{"compound": "BaCuBSe3(001) surface", "space_group": "C2/m", "system": "film 7.1 angstroms in thickness", "method": "SCAN+rVV10", "remark": "doubtful: it includes the strain energy of another functional's geometry", "surface energy σ [J/m²]": 0.25}
{"compound": "V9Ir(110) surface", "space_group": "C2/m", "system": "film 7.9 angstroms in thickness", "method": "HSE", "remark": "doubtful: it includes the strain energy of another functional's geometry", "surface energy σ [J/m²]": 3.05}
{"compound": "In5NP2As2(010) surface", "space_group": "Cm", "system": "film 8.2 angstroms in thickness", "method": "GGA-PBEsol", "surface energy σ [J/m²]": 0.59}
{"compound": "Ag2CuIn4(001) surface", "space_group": "C2/m", "system": "film 10.8 angstroms in thickness", "method": "r²SCAN+rVV10+SOC", "remark": "doubtful: it includes the strain energy of another functional's geometry", "surface energy σ [J/m²]": 0.87}
{"compound": "HfGe2", "space_group": "P6222", "system": "(0001) surface, 11.6 Å film", "method": "GGA-PBEsol", "surface energy σ [J/m²]": 1.76}
{"compound": "HfTi2Si2(100) surface", "space_group": "P4/mbm", "system": "film 3.4 angstroms in thickness", "method": "GGA-PBEsol", "surface energy σ [J/m²]": 2.66}
{"compound": "Ti4VN4", "space_group": "I4/m", "system": "(001) surface, 6.3 Å film", "method": "SevenNet-l3i5 (machine-learned potential)", "surface energy σ [J/m²]": 1.82}
{"compound": "BaNi3(11-20) surface", "space_group": "R-3m", "system": "film 4.1 angstroms in thickness", "method": "HISS", "remark": "doubtful: it includes the strain energy of another functional's geometry", "surface energy σ [J/m²]": 0.29}